First-principles data

[PBEsol] Ca2AlBiO6 in P21/c (remark: doubtful): hole eff. mass (directional harmonic avg.) = 3.228 m_0
[HSE06] La2WMoC3 in Cm (remark: doubtful: it includes the strain energy of another functional's geometry): heat of formation = -0.22 eV atom⁻¹